La2Ir2GeSi (space group P4mm) | r2SCAN | D_calc 9.524 g/cc | mean NN distance 2.678 angstrom | unit-cell parameter a 4.141 angstrom | c 7.759 angstrom | avg. NN distance at the Ir site (4 neighbors) 2.489 angstrom
ScY3Mg2 (space group P4/mmm, tetragonal), ε = +3% along [100], all other strain components zero | PET-OMAD-S (machine-learned potential) (remark: without LO-TO splitting) | ω_max(Γ) 207 cm^-1
Ti2CAs (space group R3m, rhombohedral) | PET-MAD-S 1.6 (machine-learned potential) | single-crystal elastic constant C44 145.0 GPa | Poisson's ratio (Hill) 0.227 | polycrystalline longitudinal elastic wave velocity vl 7.207 km s⁻¹ | S-wave velocity of the polycrystalline material 4.285 km s⁻¹ | Debye temperature ΘD from the average sound velocity 597.5 K
Ti5In (space group P-62m), -0.5% biaxial strain in the (0001) plane | MGGAC | DOS near EF (about ±0.2 eV) 0.717 states/eV per atom
Ni3IrSc2 (space group R-3m, rhombohedral) | HSE06 | enthalpy of formation -0.59 eV/atom
AlZnRhIr (space group F-43m, cubic), (110) biaxial strain, ε = -1.6% | PBEsol | DOS near EF (about ±0.2 eV) 0.247 states/eV per atom | mean magnitude of the group velocity on the Fermi surface 9.141 10⁵ m/s | elastic strain energy 9.559 meV/atom | mean in-plane stress (negative in compression) -7.514 GPa
Cd7Se3Te4 (space group R3m, rhombohedral) | HSE06 | enthalpy of formation -0.65 eV/atom
SrMg2InGe (space group I4mm) | PBEsol | cell volume per atom 25.0 Å^3/atom